Simulation summary

crystal & symmetry & system & functional & density of states within about 0.2 eV of the Fermi level [states/eV per atom] \\
\hline
Au3GaSn & P21/m & (010) surface, 8.4 Å film & AM05 & 0.368 \\
VPt$_8$ & I4/mmm & (110) surface plane, 17.6 Å film & HSEsol & 0.783 \\